DFT results

With PET-OMat-S (machine-learned potential), we obtain for LaTl5S4(100) (C2/m) (16.6 Å thick layer) a surface energy of 0.02 J/m².

Calculations on MgHg2ZnS4(11-20) (R3m) (8.0 Å thick layer) with HSE06 hybrid DFT yield a surface energy of 0.31 J/m².

Calculations on MgRh2Zn3(010) (P2_1/m) (6.0 Å thick layer) with DFT (PBEsol) yield a surface energy of 1.66 J/m².

With HSE06 hybrid DFT, we obtain for CaSn2Se3(010) (C2/m) (19.0 Å thick layer) (remark: doubtful: it includes the strain energy of another functional's geometry) a surface energy of 0.39 J/m².

Calculations on the (001) surface of La2NiS (Cmcm) (4.1 Å film) with r2SCAN meta-GGA (remark: doubtful: it includes the strain energy of another functional's geometry) yield a surface energy of 0.99 J/m².

With PBEsol+D3, we obtain for AgSn4Se5(110) (I4/m) (19.6 Å thick layer) (remark: doubtful: it includes the strain energy of another functional's geometry) a surface energy of 0.59 J/m².

With r2SCAN meta-GGA, we obtain for In3Al2P4Sb(11-20) (R3m) (8.3 Å thick layer) a surface energy of 0.68 J/m².

With PET-OMAD-S (machine-learned potential), we obtain for the (110) surface of TaRh2Al (P4/mmm) (6.1 Å film) a surface energy of 2.44 J/m².

Calculations on ZrTe2(100) (C2/m) (9.5 Å thick layer) with DFT (PBEsol) yield a surface energy of 0.56 J/m².

Calculations on CsIF(101) (I4/mmm) (8.5 Å thick layer) with optB86b-vdW (remark: doubtful: it includes the strain energy of another functional's geometry) yield a surface energy of 0.25 J/m².

Calculations on AlCu(010) (P2_1/m) (6.0 Å thick layer) with HSE06 hybrid DFT (remark: doubtful: it includes the strain energy of another functional's geometry) yield a surface energy of 1.30 J/m².

Calculations on Rh4NiIn5(110) (P4/mmm) (8.8 Å thick layer) with MACE-MPA-0 (machine-learned potential) yield a surface energy of 1.01 J/m².

Calculations on the (110) surface of Zr3FeN (Cmcm) (12.5 Å film) with SG4 (remark: doubtful: it includes the strain energy of another functional's geometry) yield a surface energy of 2.15 J/m².

With HSE06 hybrid DFT, we obtain for hexagonal C40 TiSi2(11-20) (6.2 Å thick layer) (remark: doubtful: it includes the strain energy of another functional's geometry) a surface energy of 1.99 J/m².

Calculations on AlSnO3(10-11) (P-31m) (10.8 Å thick layer) with DFT-LDA (remark: doubtful: it includes the strain energy of another functional's geometry) yield a surface energy of 1.68 J/m².

Calculations on Sc2Cu2Zn3(100) (C2/m) (12.5 Å thick layer) with r2SCAN+D3(BJ) yield a surface energy of 1.80 J/m².